Calculated properties

## WCoRu3 (Cm), -0.5% uniaxial strain along [001]
r2SCAN meta-GGA results
largest W–ligand distance in the first coordination shell: 2.722 Å
avg. transverse strain εT: 0.180 %